Simulation summary

formula  theory  remark  workfunction of the detached gate metal [eV]  unrelaxed W_sep [J/m^2]
TiZn on amorphous HfO2  DFT (r2SCAN)  a learned potential made the glass  3.63  2.62
LaSi on amorphous ZrO2  DFT (r2SCAN)  a learned potential made the glass  2.70  3.15
alumina covered by zinc  DFT (r2SCAN)  a learned potential made the glass  4.15  0.793
zirconia covered by InZr  DFT (r2SCAN)  a learned potential made the glass  3.55  2.12
zirconia covered by Ta3Si  DFT (r2SCAN)  a learned potential made the glass  3.85  2.93
TcTi on amorphous HfO2  DFT (r2SCAN)  a learned potential made the glass  3.82  3.24
zirconia covered by palladium  DFT (r2SCAN)  a learned potential made the glass  4.93  1.20
alumina covered by BaIr  DFT (r2SCAN)  a learned potential made the glass  2.29  2.06